Simulation summary

- MgZn4Te4S in I-4: PBEsol bulk modulus 51 GPa
- CaPdN in P4/mmm: r²SCAN average DOS within approximately ±0.2 eV of the Fermi level 0.511 states/eV per atom, mean Fermi speed 4.993 10⁵ m/s, Drude plasma energy ħω_p averaged over directions 4.802 eV, intraband plasma energy for polarisation parallel to the basal plane 1.860 eV, ωp ∥ c 7.891 eV, directionally averaged resistivity–mean free path product 11.55 10⁻¹⁶ Ω m²